Simulation summary

Crystal & Space group & System & Functional & Surface formation energy [J/m^2] \\
\hline
BaMg$_2$Ga$_2$N$_4$ & Cm & (10$\bar{1}$)-oriented surface & r²SCAN & 1.3 \\
Hf$_2$PSe$_2$ & R$\bar{3}$m & (0001)-oriented surface & optB86b-vdW & 0.2 \\
Ca$_2$GeS$_4$ & Pnma & (201)-oriented surface & r²SCAN & 0.6 \\
C$_6$Te$_2$F$_{12}$ & P2$_1$/c & (001)-oriented surface & r²SCAN & 0.0 \\
Ga2BiP & I-42d & (102) surface & r2SCAN+rVV10 & 0.7 \\
WNi$_2$ & Immm & (013)-oriented surface, spin-restricted & r²SCAN & 3.0 \\
ScTi5N4 & C2/m & (100) surface & r²SCAN & 1.7 \\
Zr$_4$GaP & P4/mcc & (112)-oriented surface & r2SCAN+rVV10 & 2.1 \\